Computed values

| crystal | space group | theory | shear modulus [GPa] | Young's modulus [GPa] | measured |
|---|---|---|---|---|---|
| HfZr2TiC2N2 | Cmmm, No. 65 | DFT-PBEsol | 189 | 458 | - |
| Nb4WSiB2 | I4/mcm | DFT-r2SCAN | 175 | 425 | - |
| Hf3Pt3In2Sb | Imm2, No. 44 | DFT-PBEsol | 47 | 128 | - |
| Au2Ti6N5 | R-3m, No. 166 | DFT-r2SCAN | 81 | 217 | - |
| Ti3Si2 | P6_3/mmc, No. 194 | DFT-r2SCAN | 103 | 252 | - |
| Al2W3N6 | P6_322, No. 182 | DFT-r2SCAN | 219 | 529 | - |
| Sr4Ti3GeO12 | P4/m, No. 83 | DFT-r2SCAN | 117 | 290 | - |
| yttrium metaborate (YB3O6) | Ibam, No. 72 | DFT-r2SCAN | 64 | 169 | - |
| Li3Ti3Mo4Si4N16 | P2/m, No. 10 | DFT-r2SCAN | 86 | 208 | - |
| Dy2O3 | Ia-3 | DFT (LDA) | 68 | 180 | shear modulus 65 GPa (ceramic, 298 K, extrapolated to zero porosity), Young's modulus 170.5 GPa (ceramic, pore-free) |
| Y8HfN8F2 | C2/m, No. 12 | r2SCAN+rVV10 | 111 | 267 | - |
| Lu2Co3Ga | P6_3/mmc, No. 194 | DFT-r2SCAN | 50 | 132 | - |
| Ru2GaAlGe | I4mm | DFT-r2SCAN | 118 | 297 | - |
| MgNiIr5CdB2 | Cmmm, No. 65 | r2SCAN+U | 93 | 248 | - |
| InGaS3 | R3m, No. 160 | r2SCAN+rVV10 | 23 | 58 | - |
| TiW4 | I4/m, No. 87 | DFT-r2SCAN | 112 | 295 | - |